Relaxed structures from a DFT study of a Ga vacancy near the interface of pseudomorphic Al0.5Ga0.5N on GaN(0001)

They can include metastable forms and reference structures, such as a clean host or a free molecule. Learned potentials proposed many of the starting structures, and made any amorphous part.

A periodic cell (Al40Ga119N160, charge +4, net moment 1 μB), relaxed in HSE06:
319
Lattice="12.7344 0 0 0 11.0283 0 0 0 25.6158" pbc="T T T"
N 3.176 1.833 0.684
N 6.347 1.829 0.737
N 9.524 1.831 0.673
N 12.707 1.842 0.719
N 1.586 4.577 0.692
N 4.758 4.578 0.742
N 7.939 4.585 0.68
N 11.124 4.588 0.719
N 3.178 7.327 0.727
N 6.349 7.339 0.683
N 9.537 7.344 0.721
N 12.718 7.321 0.675
N 4.774 10.109 0.686
N 7.945 10.104 0.722
N 11.11 10.102 0.667
N 1.58 10.099 0.801
Ga 12.666 9.148 1.24
Ga 4.757 0.914 1.323
Ga 7.945 0.913 1.321
Ga 11.105 0.911 1.287
Ga 1.576 0.965 1.258
Ga 3.169 3.659 1.336
Ga 6.362 3.67 1.33
Ga 9.526 3.665 1.306
Ga 12.717 3.687 1.313
Ga 1.577 6.411 1.308
Ga 4.778 6.413 1.33
Ga 7.941 6.418 1.309
Ga 11.12 6.419 1.318
Ga 3.223 9.155 1.267
Ga 6.361 9.172 1.307
Ga 9.527 9.179 1.315
N 1.555 0.921 3.3
N 4.732 0.909 3.334
N 7.934 0.91 3.295
N 11.108 0.903 3.266
N 6.353 3.666 3.304
N 9.532 3.665 3.286
N 12.721 3.679 3.286
N 1.581 6.413 3.297
N 4.761 6.406 3.31
N 7.944 6.42 3.287
N 11.128 6.425 3.295
N 3.19 9.167 3.305
N 6.351 9.171 3.289
N 9.534 9.18 3.29
N 12.689 9.159 3.279
N 3.158 3.615 3.353
Ga 1.567 10.086 3.405
Ga 12.685 1.838 3.845
Ga 6.351 1.835 3.904
Ga 9.522 1.835 3.899
Ga 1.576 4.575 3.92
Ga 4.761 4.563 3.918
Ga 7.946 4.587 3.912
Ga 11.119 4.585 3.894
Ga 3.173 7.319 3.894
Ga 6.359 7.331 3.907
Ga 9.53 7.341 3.898
Ga 12.72 7.319 3.887
Ga 4.785 10.098 3.899
Ga 7.943 10.102 3.89
Ga 11.107 10.109 3.877
Ga 3.132 1.779 3.951
N 12.507 1.967 5.786
N 6.35 1.839 5.878
N 9.529 1.837 5.875
N 4.745 4.538 5.894
N 1.592 4.592 5.9
N 7.948 4.588 5.883
N 11.127 4.596 5.873
N 0.008 7.342 5.869
N 3.177 7.338 5.875
N 6.358 7.333 5.882
N 9.543 7.356 5.876
N 4.806 10.107 5.877
N 7.954 10.118 5.866
N 11.126 10.12 5.86
N 3.041 1.704 6.105
Ga 7.953 0.92 6.514
Ga 11.089 0.909 6.523
Ga 6.372 3.672 6.532
Ga 9.535 3.674 6.513
Ga 12.725 3.731 6.525
Ga 1.593 6.428 6.542
Ga 4.804 6.37 6.523
Ga 7.958 6.418 6.518
Ga 11.098 6.403 6.511
Ga 6.429 9.157 6.521
Ga 9.496 9.181 6.514
Ga 4.88 0.872 6.58
Ga 3.154 3.702 6.596
Ga 3.507 9.011 6.63
Ga 12.417 9.019 6.612
N 2.223 0.795 6.748
N 2.044 0.859 7.999
N 0.012 9.219 8.447
N 4.849 0.92 8.495
N 7.976 0.921 8.468
N 11.15 0.923 8.466
N 0.016 3.711 8.474
N 3.207 3.74 8.515
N 6.383 3.688 8.484
N 9.566 3.688 8.471
N 1.601 6.448 8.482
N 4.793 6.449 8.472
N 7.974 6.446 8.471
N 11.156 6.467 8.464
N 3.228 9.177 8.477
N 6.388 9.196 8.469
N 9.57 9.208 8.466
Ga 1.628 10.073 9.042
Ga 3.338 1.939 9.126
Ga 9.515 1.864 9.133
Ga 7.972 4.616 9.13
Ga 11.114 4.652 9.136
Ga 6.391 7.361 9.132
Ga 9.549 7.37 9.131
Ga 7.973 10.118 9.137
Ga 6.423 1.865 9.152
Ga 12.47 2.018 9.219
Ga 1.607 4.623 9.165
Ga 4.822 4.632 9.155
Ga 0.016 7.34 9.15
Ga 3.203 7.317 9.162
Ga 4.837 10.123 9.167
Ga 11.128 10.13 9.157
N 3.193 1.855 11.03
N 1.602 10.153 10.972
N 0.004 1.858 11.065
N 6.38 1.853 11.085
N 9.566 1.853 11.067
N 1.601 4.618 11.087
N 4.787 4.612 11.088
N 7.974 4.61 11.07
N 11.152 4.613 11.072
N 0.015 7.378 11.069
N 3.189 7.367 11.083
N 6.379 7.367 11.07
N 9.558 7.366 11.071
N 4.793 10.124 11.08
N 7.968 10.121 11.075
N 11.155 10.127 11.071
Ga 1.614 0.938 11.701
Ga 4.792 0.933 11.739
Ga 7.97 0.929 11.736
Ga 0.011 3.722 11.75
Ga 3.195 3.699 11.741
Ga 6.385 3.695 11.736
Ga 9.554 3.693 11.742
Ga 7.966 6.444 11.738
Ga 4.794 6.452 11.739
Ga 11.148 6.458 11.732
Ga 0.013 9.215 11.72
Ga 3.195 9.213 11.709
Ga 6.383 9.195 11.746
Ga 9.555 9.198 11.732
Ga 11.129 0.92 11.758
Ga 1.599 6.455 11.754
N 1.627 0.95 13.63
N 3.211 9.227 13.641
N 4.747 0.916 13.678
N 7.997 0.948 13.666
N 11.12 0.914 13.687
N 0.035 3.705 13.668
N 3.158 3.668 13.682
N 6.404 3.707 13.668
N 9.528 3.671 13.686
N 1.567 6.43 13.69
N 7.935 6.428 13.686
N 4.81 6.466 13.669
N 11.181 6.465 13.662
N 6.343 9.185 13.689
N 9.589 9.22 13.663
N 12.718 9.192 13.664
Al 3.186 1.849 14.282
Ga 0.011 1.85 14.302
Ga 6.375 1.853 14.302
Al 9.552 1.851 14.291
Al 1.598 4.607 14.29
Ga 4.785 4.609 14.303
Al 7.963 4.607 14.288
Ga 11.147 4.612 14.307
Al 0.004 7.367 14.284
Ga 3.192 7.371 14.3
Al 6.372 7.363 14.29
Ga 9.557 7.365 14.303
Ga 1.601 10.127 14.298
Al 4.777 10.121 14.279
Ga 7.968 10.122 14.305
Al 11.148 10.117 14.285
N 3.149 1.825 16.165
N 9.521 1.827 16.172
N 0.033 1.861 16.241
N 6.395 1.861 16.244
N 1.561 4.585 16.171
N 4.803 4.619 16.245
N 7.929 4.584 16.171
N 11.174 4.621 16.246
N 6.336 7.341 16.172
N 12.704 7.346 16.167
N 3.213 7.381 16.242
N 9.581 7.377 16.245
N 1.622 10.137 16.238
N 4.741 10.098 16.164
N 7.989 10.133 16.246
N 11.114 10.098 16.167
Al 1.599 0.93 16.822
Ga 4.765 0.92 16.823
Al 7.965 0.929 16.819
Ga 11.135 0.92 16.825
Al 0.007 3.687 16.819
Ga 3.175 3.677 16.825
Al 6.373 3.687 16.818
Ga 9.541 3.679 16.826
Ga 1.583 6.438 16.823
Al 4.781 6.445 16.818
Ga 7.95 6.435 16.825
Al 11.15 6.446 16.819
Al 3.19 9.203 16.82
Ga 6.356 9.192 16.823
Al 9.558 9.201 16.819
Ga 12.727 9.194 16.826
N 1.623 0.941 18.71
N 7.989 0.943 18.707
N 0.032 3.697 18.707
N 6.397 3.699 18.706
N 4.804 6.457 18.707
N 11.175 6.457 18.708
N 3.213 9.215 18.709
N 9.583 9.214 18.707
N 4.739 0.904 18.776
N 11.11 0.904 18.777
N 3.149 3.659 18.776
N 9.517 3.662 18.776
N 1.558 6.42 18.777
N 7.924 6.419 18.776
N 6.331 9.176 18.775
N 12.702 9.177 18.778
Ga 0.006 1.846 19.347
Al 3.174 1.837 19.347
Ga 6.371 1.847 19.342
Al 9.541 1.838 19.342
Al 1.583 4.594 19.342
Ga 4.781 4.603 19.343
Al 7.949 4.595 19.343
Ga 11.148 4.603 19.342
Ga 3.189 7.361 19.346
Al 6.357 7.352 19.342
Ga 9.555 7.36 19.342
Al 12.726 7.353 19.345
Ga 1.598 10.117 19.35
Al 4.765 10.109 19.346
Ga 7.963 10.118 19.341
Al 11.134 10.108 19.345
N 3.14 1.816 21.243
N 9.508 1.817 21.235
N 1.551 4.574 21.236
N 7.915 4.574 21.236
N 6.325 7.331 21.237
N 12.694 7.333 21.242
N 4.732 10.088 21.243
N 11.103 10.087 21.241
N 0.025 1.854 21.312
N 6.389 1.855 21.305
N 4.798 4.611 21.306
N 11.166 4.611 21.305
N 3.208 7.37 21.313
N 9.573 7.368 21.303
N 1.616 10.126 21.318
N 7.981 10.126 21.304
Al 1.59 0.92 21.871
Ga 4.761 0.913 21.86
Al 7.954 0.921 21.862
Ga 11.122 0.914 21.856
Ga 3.168 3.671 21.86
Al 6.364 3.677 21.866
Ga 9.532 3.67 21.857
Al 12.732 3.681 21.862
Ga 1.576 6.424 21.859
Al 4.775 6.432 21.864
Ga 7.941 6.425 21.859
Al 11.138 6.434 21.86
Al 3.182 9.191 21.872
Ga 6.351 9.181 21.86
Al 9.545 9.19 21.859
Ga 12.718 9.183 21.864
N 1.616 0.931 23.788
N 4.732 0.895 23.831
N 7.978 0.934 23.766
N 11.093 0.897 23.826
N 0.025 3.695 23.768
N 3.141 3.651 23.831
N 6.388 3.69 23.771
N 9.504 3.653 23.825
N 1.55 6.403 23.831
N 4.802 6.442 23.77
N 7.914 6.408 23.828
N 11.164 6.448 23.762
N 3.207 9.205 23.789
N 6.322 9.164 23.83
N 9.571 9.204 23.761
N 12.693 9.165 23.848
Al 3.179 1.836 24.378
Ga 6.361 1.837 24.378
Al 9.529 1.835 24.377
Ga 12.716 1.843 24.358
Al 1.583 4.583 24.387
Ga 4.769 4.588 24.381
Al 7.943 4.588 24.383
Ga 11.13 4.593 24.366
Ga 3.181 7.336 24.365
Al 6.355 7.342 24.384
Ga 9.541 7.348 24.367
Al 12.72 7.332 24.373
Ga 1.586 10.105 24.376
Al 4.772 10.107 24.38
Ga 7.951 10.107 24.368
Al 11.117 10.105 24.368

A periodic cell (Al40Ga119N160, charge +4, net moment 1 μB), relaxed in HSE06:
319
Lattice="12.7344 0 0 0 11.0283 0 0 0 25.6158" pbc="T T T"
N 3.182 1.85 0.681
N 6.344 1.846 0.738
N 9.51 1.853 0.675
N 1.597 4.613 0.69
N 4.757 4.599 0.744
N 7.935 4.601 0.682
N 11.115 4.624 0.721
N 3.181 7.367 0.744
N 6.349 7.354 0.687
N 9.535 7.36 0.727
N 12.726 7.367 0.698
N 1.589 10.104 0.726
N 4.76 10.117 0.701
N 7.947 10.118 0.729
N 11.132 10.095 0.685
N 12.714 1.854 0.807
Ga 1.624 0.906 1.242
Ga 11.062 0.896 1.237
Ga 4.76 0.921 1.326
Ga 7.93 0.925 1.326
Ga 3.173 3.673 1.327
Ga 6.355 3.687 1.333
Ga 9.52 3.691 1.304
Ga 12.721 3.757 1.257
Ga 4.771 6.439 1.338
Ga 7.937 6.435 1.311
Ga 1.584 6.454 1.319
Ga 11.13 6.464 1.327
Ga 3.185 9.199 1.341
Ga 6.353 9.187 1.314
Ga 9.53 9.192 1.323
Ga 12.729 9.198 1.322
N 1.565 0.934 3.271
N 4.724 0.923 3.335
N 7.927 0.927 3.304
N 11.083 0.917 3.278
N 3.151 3.639 3.348
N 6.345 3.682 3.307
N 9.532 3.691 3.289
N 12.712 3.726 3.293
N 1.581 6.444 3.304
N 4.756 6.428 3.316
N 7.945 6.436 3.289
N 11.145 6.467 3.308
N 0.019 9.233 3.344
N 3.159 9.22 3.346
N 6.356 9.186 3.294
N 9.545 9.203 3.299
Ga 12.684 1.864 3.355
Ga 3.124 1.801 3.925
Ga 6.334 1.849 3.91
Ga 9.503 1.863 3.889
Ga 1.585 4.614 3.902
Ga 4.754 4.587 3.927
Ga 7.933 4.606 3.916
Ga 11.104 4.63 3.887
Ga 6.356 7.346 3.919
Ga 0.004 7.38 3.924
Ga 3.177 7.363 3.913
Ga 9.529 7.361 3.898
Ga 4.785 10.104 3.925
Ga 7.943 10.112 3.907
Ga 11.127 10.111 3.896
Ga 1.599 10.177 3.916
N 6.304 1.841 5.881
N 9.514 1.869 5.866
N 4.702 4.527 5.899
N 1.586 4.606 5.878
N 7.934 4.586 5.883
N 11.113 4.636 5.867
N 6.354 7.322 5.885
N 0.036 7.449 5.901
N 3.184 7.388 5.884
N 9.534 7.355 5.87
N 4.817 10.089 5.888
N 7.964 10.115 5.881
N 11.159 10.124 5.871
N 2.934 1.56 6.077
N 1.716 10.457 6.076
Ga 7.88 0.916 6.523
Ga 6.341 3.674 6.535
Ga 9.517 3.705 6.539
Ga 4.766 6.404 6.528
Ga 7.945 6.417 6.527
Ga 1.619 6.508 6.539
Ga 11.13 6.529 6.525
Ga 6.396 9.151 6.531
Ga 9.513 9.155 6.526
Ga 10.784 0.75 6.628
Ga 4.811 0.843 6.567
Ga 3.115 3.645 6.583
Ga 12.708 4.08 6.635
Ga 3.285 9.185 6.569
Ga 0.013 9.285 6.58
N 1.964 0.702 6.684
N 1.733 0.835 8.093
N 4.819 0.89 8.485
N 7.981 0.914 8.468
N 11.155 0.91 8.452
N 0.013 3.676 8.457
N 3.185 3.659 8.491
N 6.375 3.665 8.48
N 9.559 3.676 8.474
N 1.603 6.423 8.475
N 4.786 6.413 8.475
N 7.974 6.427 8.473
N 11.161 6.432 8.468
N 0.02 9.195 8.489
N 3.231 9.162 8.488
N 6.395 9.174 8.476
N 9.574 9.189 8.469
Ga 0.003 1.837 9.025
Ga 3.263 1.832 9.091
Ga 6.398 1.838 9.147
Ga 4.799 4.588 9.141
Ga 7.957 4.599 9.135
Ga 0.014 7.339 9.139
Ga 3.211 7.321 9.149
Ga 6.383 7.338 9.132
Ga 9.552 7.345 9.138
Ga 1.639 10.044 9.095
Ga 7.973 10.1 9.137
Ga 9.534 1.862 9.154
Ga 1.629 4.604 9.163
Ga 11.111 4.609 9.157
Ga 4.823 10.083 9.156
Ga 11.155 10.076 9.16
N 0.04 1.814 10.961
N 3.188 1.818 11.015
N 1.61 10.117 11.02
N 6.381 1.829 11.079
N 9.572 1.835 11.07
N 1.605 4.59 11.073
N 4.781 4.582 11.076
N 7.973 4.589 11.07
N 11.155 4.585 11.075
N 3.191 7.341 11.079
N 6.38 7.342 11.07
N 9.563 7.344 11.074
N 0.017 7.35 11.068
N 4.798 10.099 11.079
N 7.973 10.101 11.074
N 11.159 10.105 11.071
Ga 1.613 0.91 11.705
Ga 4.789 0.906 11.728
Ga 7.974 0.908 11.732
Ga 11.164 0.913 11.713
Ga 0.017 3.661 11.701
Ga 3.196 3.66 11.726
Ga 6.381 3.671 11.73
Ga 9.554 3.673 11.744
Ga 1.601 6.43 11.745
Ga 4.791 6.424 11.73
Ga 7.967 6.425 11.738
Ga 11.157 6.434 11.731
Ga 0.018 9.186 11.726
Ga 3.204 9.184 11.718
Ga 6.385 9.174 11.742
Ga 9.561 9.182 11.731
N 1.63 0.933 13.635
N 0.039 3.677 13.636
N 4.75 0.899 13.674
N 8.001 0.932 13.663
N 11.132 0.902 13.66
N 3.161 3.646 13.671
N 6.406 3.69 13.664
N 9.53 3.655 13.685
N 1.569 6.408 13.686
N 4.813 6.445 13.664
N 7.939 6.412 13.686
N 11.184 6.446 13.662
N 3.218 9.205 13.651
N 6.348 9.168 13.687
N 9.593 9.204 13.663
N 12.72 9.171 13.671
Ga 0.014 1.834 14.296
Al 3.189 1.831 14.279
Ga 6.378 1.836 14.297
Al 9.562 1.833 14.279
Al 1.597 4.584 14.274
Ga 4.785 4.59 14.297
Al 7.965 4.591 14.286
Ga 11.157 4.59 14.294
Al 0.008 7.348 14.282
Ga 3.195 7.35 14.297
Al 6.374 7.346 14.285
Ga 9.562 7.349 14.301
Ga 1.605 10.108 14.295
Al 4.782 10.104 14.278
Ga 7.971 10.106 14.302
Al 11.154 10.107 14.274
N 3.153 1.815 16.164
N 9.527 1.816 16.165
N 0.035 1.852 16.238
N 6.399 1.851 16.242
N 1.562 4.571 16.161
N 4.805 4.608 16.242
N 7.932 4.573 16.171
N 11.179 4.608 16.239
N 6.339 7.33 16.17
N 12.707 7.334 16.167
N 3.215 7.368 16.242
N 9.585 7.367 16.245
N 1.625 10.127 16.239
N 4.746 10.089 16.164
N 7.993 10.123 16.245
N 11.117 10.091 16.162
Al 1.602 0.921 16.818
Ga 4.769 0.911 16.819
Al 7.97 0.921 16.814
Ga 11.139 0.912 16.822
Al 0.011 3.677 16.817
Ga 3.176 3.667 16.82
Al 6.376 3.677 16.814
Ga 9.547 3.668 16.82
Ga 1.586 6.424 16.817
Al 4.784 6.434 16.814
Ga 7.954 6.426 16.822
Al 11.153 6.434 16.814
Al 3.193 9.193 16.815
Ga 6.361 9.182 16.819
Al 9.563 9.193 16.814
Ga 12.729 9.185 16.82
N 1.624 0.94 18.71
N 7.994 0.94 18.707
N 0.034 3.695 18.709
N 6.4 3.696 18.705
N 4.808 6.453 18.706
N 11.177 6.452 18.706
N 3.216 9.211 18.707
N 9.587 9.212 18.707
N 4.742 0.902 18.775
N 11.113 0.902 18.778
N 3.15 3.657 18.777
N 9.521 3.658 18.777
N 1.56 6.414 18.774
N 7.927 6.416 18.776
N 6.335 9.173 18.774
N 12.704 9.174 18.777
Ga 0.008 1.844 19.347
Al 3.177 1.835 19.345
Ga 6.374 1.844 19.339
Al 9.545 1.835 19.343
Al 1.585 4.593 19.344
Ga 4.783 4.601 19.34
Al 7.952 4.593 19.34
Ga 11.151 4.601 19.343
Al 12.729 7.349 19.339
Ga 3.191 7.357 19.34
Al 6.36 7.35 19.341
Ga 9.559 7.358 19.339
Ga 1.6 10.115 19.345
Al 4.769 10.107 19.34
Ga 7.966 10.114 19.339
Al 11.137 10.108 19.343
N 3.142 1.82 21.245
N 9.512 1.82 21.243
N 1.551 4.579 21.245
N 7.917 4.578 21.237
N 6.326 7.335 21.238
N 12.697 7.336 21.237
N 4.737 10.092 21.237
N 11.104 10.095 21.243
N 0.025 1.86 21.32
N 6.391 1.859 21.306
N 4.8 4.616 21.306
N 11.17 4.616 21.313
N 3.209 7.373 21.308
N 9.576 7.373 21.306
N 1.619 10.132 21.315
N 7.983 10.129 21.306
Al 1.591 0.926 21.871
Ga 4.763 0.914 21.859
Al 7.954 0.924 21.861
Ga 11.127 0.917 21.864
Al 0 3.685 21.871
Ga 3.172 3.676 21.858
Al 6.365 3.682 21.864
Ga 9.533 3.676 21.855
Ga 1.579 6.435 21.862
Al 4.775 6.439 21.865
Ga 7.943 6.431 21.858
Al 11.143 6.444 21.861
Al 3.187 9.195 21.863
Ga 6.352 9.187 21.861
Al 9.547 9.196 21.861
Ga 12.72 9.186 21.857
N 1.613 0.946 23.793
N 4.733 0.902 23.832
N 7.978 0.944 23.767
N 0.026 3.704 23.791
N 3.143 3.664 23.832
N 6.388 3.7 23.772
N 9.504 3.666 23.828
N 1.552 6.424 23.838
N 7.915 6.42 23.83
N 4.8 6.457 23.774
N 11.17 6.466 23.769
N 3.215 9.215 23.771
N 6.323 9.176 23.835
N 9.574 9.216 23.768
N 12.694 9.174 23.831
N 11.099 0.906 23.854
Al 3.183 1.848 24.374
Ga 6.358 1.846 24.376
Al 9.522 1.848 24.372
Ga 12.725 1.85 24.372
Al 1.593 4.607 24.38
Ga 4.771 4.604 24.38
Al 7.94 4.602 24.383
Ga 11.124 4.615 24.359
Ga 3.185 7.362 24.381
Al 6.354 7.355 24.387
Ga 9.541 7.361 24.37
Al 12.724 7.358 24.389
Ga 1.591 10.103 24.36
Al 4.765 10.113 24.392
Ga 7.951 10.117 24.372
Al 11.13 10.1 24.377

A periodic cell (Al40Ga119N160, charge +3), relaxed in HSE06:
319
Lattice="12.7344 0 0 0 11.0283 0 0 0 25.6158" pbc="T T T"
N 3.173 1.833 0.684
N 6.346 1.829 0.739
N 9.527 1.831 0.675
N 12.706 1.842 0.711
N 1.584 4.576 0.693
N 4.756 4.577 0.745
N 7.939 4.584 0.682
N 11.125 4.587 0.72
N 3.175 7.329 0.729
N 6.348 7.339 0.685
N 9.536 7.345 0.722
N 12.717 7.323 0.676
N 4.77 10.109 0.689
N 7.944 10.104 0.723
N 11.111 10.104 0.668
N 1.577 10.102 0.789
Ga 4.752 0.915 1.334
Ga 7.948 0.915 1.331
Ga 11.112 0.916 1.312
Ga 1.569 0.968 1.282
Ga 3.164 3.656 1.348
Ga 6.361 3.67 1.339
Ga 9.528 3.664 1.318
Ga 12.716 3.678 1.336
Ga 1.573 6.409 1.317
Ga 4.774 6.413 1.338
Ga 7.941 6.418 1.317
Ga 11.12 6.417 1.328
Ga 3.214 9.16 1.278
Ga 6.359 9.173 1.314
Ga 9.53 9.182 1.323
Ga 12.668 9.152 1.251
N 1.549 0.925 3.291
N 4.729 0.91 3.338
N 7.934 0.912 3.298
N 11.113 0.906 3.271
N 6.351 3.667 3.308
N 9.532 3.666 3.289
N 12.721 3.674 3.289
N 1.579 6.413 3.299
N 4.757 6.406 3.314
N 7.943 6.42 3.291
N 11.126 6.426 3.297
N 3.184 9.17 3.311
N 6.348 9.17 3.291
N 9.532 9.18 3.292
N 12.689 9.161 3.282
N 3.156 3.612 3.358
Ga 1.561 10.1 3.435
Ga 6.351 1.834 3.912
Ga 9.531 1.833 3.918
Ga 1.566 4.569 3.932
Ga 4.755 4.559 3.927
Ga 7.948 4.585 3.92
Ga 11.125 4.58 3.913
Ga 3.168 7.319 3.902
Ga 6.357 7.33 3.914
Ga 9.531 7.343 3.908
Ga 12.718 7.321 3.894
Ga 4.782 10.099 3.905
Ga 7.943 10.104 3.897
Ga 11.105 10.119 3.889
Ga 3.118 1.771 3.967
Ga 12.678 1.843 3.973
N 12.646 1.884 5.848
N 6.347 1.839 5.883
N 9.517 1.834 5.883
N 4.737 4.534 5.901
N 1.581 4.591 5.903
N 7.944 4.59 5.887
N 11.124 4.613 5.88
N 3.17 7.34 5.881
N 6.353 7.33 5.886
N 0.008 7.354 5.873
N 9.539 7.365 5.882
N 4.808 10.103 5.881
N 7.946 10.118 5.87
N 11.113 10.128 5.863
N 3.058 1.689 6.117
Ga 7.96 0.924 6.515
Ga 11.168 0.968 6.483
Ga 12.712 3.632 6.481
Ga 6.369 3.671 6.532
Ga 9.545 3.67 6.504
Ga 1.581 6.416 6.54
Ga 4.796 6.368 6.523
Ga 7.96 6.419 6.518
Ga 11.099 6.405 6.511
Ga 6.427 9.156 6.523
Ga 9.5 9.196 6.513
Ga 4.877 0.872 6.582
Ga 3.133 3.688 6.59
Ga 3.495 9.019 6.63
Ga 12.414 9.039 6.604
N 2.255 0.76 6.765
N 2.067 0.838 8.014
N 0.015 9.224 8.446
N 4.855 0.92 8.502
N 7.974 0.92 8.474
N 11.145 0.926 8.463
N 0.011 3.716 8.469
N 3.204 3.739 8.515
N 6.382 3.688 8.487
N 9.564 3.691 8.471
N 1.599 6.45 8.484
N 4.792 6.447 8.475
N 7.973 6.447 8.474
N 11.155 6.473 8.468
N 3.233 9.17 8.482
N 6.389 9.194 8.473
N 9.568 9.209 8.47
Ga 1.633 10.082 9.031
Ga 3.337 1.939 9.121
Ga 9.525 1.862 9.119
Ga 4.817 4.629 9.149
Ga 7.975 4.615 9.124
Ga 11.122 4.649 9.12
Ga 0.015 7.347 9.142
Ga 6.39 7.36 9.129
Ga 9.55 7.373 9.126
Ga 7.974 10.12 9.134
Ga 11.129 10.142 9.142
Ga 6.427 1.864 9.15
Ga 12.477 2.016 9.192
Ga 1.596 4.619 9.151
Ga 3.201 7.315 9.156
Ga 4.837 10.123 9.165
N 3.195 1.855 11.031
N 1.604 10.153 10.971
N 0.007 1.857 11.054
N 6.381 1.855 11.088
N 9.566 1.855 11.064
N 1.601 4.618 11.082
N 4.786 4.612 11.088
N 7.973 4.611 11.07
N 11.151 4.615 11.069
N 0.015 7.38 11.068
N 3.189 7.367 11.083
N 6.378 7.367 11.071
N 9.557 7.367 11.072
N 4.793 10.124 11.082
N 7.968 10.122 11.077
N 11.155 10.127 11.067
Ga 1.612 0.939 11.692
Ga 4.792 0.934 11.734
Ga 7.973 0.932 11.729
Ga 11.132 0.924 11.743
Ga 0.01 3.719 11.735
Ga 3.192 3.699 11.733
Ga 6.385 3.696 11.73
Ga 9.556 3.693 11.731
Ga 7.967 6.444 11.732
Ga 1.598 6.453 11.744
Ga 4.793 6.452 11.734
Ga 11.148 6.457 11.722
Ga 0.014 9.217 11.71
Ga 3.193 9.213 11.702
Ga 6.384 9.195 11.742
Ga 9.557 9.2 11.724
N 1.627 0.95 13.627
N 3.211 9.227 13.64
N 4.747 0.917 13.678
N 7.997 0.949 13.665
N 11.12 0.915 13.681
N 0.035 3.705 13.662
N 3.158 3.668 13.679
N 6.404 3.707 13.667
N 9.528 3.672 13.683
N 1.566 6.43 13.687
N 7.935 6.429 13.685
N 4.81 6.466 13.668
N 11.181 6.466 13.659
N 6.343 9.185 13.688
N 9.589 9.221 13.66
N 12.719 9.193 13.66
Al 3.186 1.849 14.276
Ga 0.011 1.851 14.293
Ga 6.376 1.853 14.296
Al 9.553 1.852 14.283
Al 1.597 4.607 14.282
Ga 4.784 4.609 14.297
Al 7.963 4.608 14.282
Ga 11.147 4.612 14.297
Al 0.004 7.368 14.276
Ga 3.191 7.372 14.294
Al 6.372 7.363 14.285
Ga 9.558 7.366 14.296
Ga 1.6 10.128 14.291
Al 4.777 10.121 14.274
Ga 7.968 10.123 14.299
Al 11.149 10.119 14.276
N 3.149 1.826 16.161
N 9.521 1.828 16.168
N 0.033 1.862 16.236
N 6.395 1.862 16.241
N 1.561 4.586 16.166
N 4.803 4.62 16.242
N 7.928 4.585 16.168
N 11.174 4.621 16.241
N 6.336 7.342 16.17
N 12.704 7.347 16.162
N 3.212 7.382 16.239
N 9.581 7.377 16.241
N 1.622 10.137 16.235
N 4.741 10.099 16.161
N 7.989 10.134 16.243
N 11.114 10.099 16.162
Al 1.598 0.93 16.816
Ga 4.765 0.92 16.818
Al 7.965 0.93 16.814
Ga 11.135 0.921 16.819
Al 0.007 3.688 16.813
Ga 3.174 3.677 16.819
Al 6.373 3.687 16.813
Ga 9.542 3.68 16.82
Ga 1.583 6.438 16.818
Al 4.78 6.445 16.814
Ga 7.95 6.436 16.82
Al 11.15 6.447 16.813
Al 3.189 9.203 16.815
Ga 6.357 9.193 16.819
Al 9.558 9.201 16.813
Ga 12.727 9.194 16.82
N 1.622 0.942 18.705
N 7.989 0.943 18.703
N 0.031 3.698 18.702
N 6.397 3.7 18.703
N 4.804 6.457 18.704
N 11.175 6.458 18.703
N 3.213 9.215 18.705
N 9.583 9.215 18.703
N 4.739 0.904 18.772
N 11.109 0.905 18.772
N 3.149 3.66 18.772
N 9.516 3.663 18.772
N 1.558 6.42 18.772
N 7.924 6.419 18.773
N 6.33 9.177 18.772
N 12.702 9.177 18.773
Ga 0.005 1.847 19.343
Al 3.174 1.838 19.344
Ga 6.371 1.847 19.341
Al 9.54 1.839 19.339
Al 1.583 4.595 19.339
Ga 4.78 4.603 19.341
Al 7.948 4.595 19.341
Ga 11.147 4.604 19.34
Ga 3.188 7.362 19.345
Al 6.357 7.352 19.341
Ga 9.555 7.361 19.34
Al 12.726 7.353 19.343
Ga 1.597 10.118 19.347
Al 4.765 10.109 19.344
Ga 7.963 10.118 19.34
Al 11.134 10.109 19.342
N 3.14 1.817 21.239
N 9.507 1.817 21.232
N 1.551 4.575 21.232
N 7.915 4.574 21.234
N 6.324 7.331 21.235
N 12.693 7.333 21.238
N 4.731 10.088 21.24
N 11.102 10.087 21.237
N 0.024 1.855 21.307
N 6.388 1.856 21.303
N 4.798 4.611 21.303
N 11.165 4.612 21.3
N 3.207 7.371 21.31
N 9.573 7.369 21.301
N 1.615 10.126 21.312
N 7.98 10.127 21.302
Al 1.589 0.921 21.871
Ga 4.759 0.914 21.863
Al 7.954 0.922 21.864
Ga 11.122 0.914 21.857
Ga 3.167 3.671 21.863
Al 6.363 3.678 21.868
Ga 9.532 3.67 21.86
Al 12.732 3.681 21.863
Ga 1.575 6.424 21.862
Al 4.774 6.432 21.867
Ga 7.941 6.426 21.862
Al 11.137 6.434 21.861
Al 3.181 9.192 21.873
Ga 6.35 9.182 21.862
Al 9.545 9.191 21.861
Ga 12.717 9.184 21.866
N 1.615 0.932 23.781
N 4.731 0.895 23.831
N 7.978 0.935 23.765
N 11.093 0.897 23.821
N 0.024 3.696 23.763
N 3.139 3.651 23.829
N 6.387 3.69 23.771
N 9.504 3.653 23.824
N 1.549 6.403 23.831
N 4.8 6.443 23.77
N 7.913 6.408 23.827
N 11.164 6.448 23.761
N 3.206 9.206 23.786
N 6.321 9.164 23.83
N 9.57 9.204 23.76
N 12.692 9.166 23.844
Al 3.175 1.835 24.385
Ga 6.36 1.837 24.385
Al 9.53 1.834 24.385
Ga 12.716 1.843 24.365
Al 1.58 4.582 24.394
Ga 4.767 4.588 24.388
Al 7.943 4.588 24.39
Ga 11.132 4.592 24.375
Ga 3.179 7.338 24.373
Al 6.353 7.342 24.39
Ga 9.542 7.349 24.374
Al 12.718 7.333 24.379
Ga 1.584 10.108 24.384
Al 4.769 10.107 24.387
Ga 7.951 10.108 24.375
Al 11.117 10.107 24.375
